{"compound": "NiLa₂I", "space_group": "P6₃/mmc, No. 194", "method": "r2SCAN+rVV10", "volume [Å³/atom]": 30.8}